Formula  Space group  Functional  Remark  Alloy formation enthalpy from the P4/nmm parent compounds InGaSb2 and InGaAs2 [meV/atom]
In2Ga2Sb3As  P4mm  PBEsol  doubtful: the cell and its end members may not have kept one structure  20.71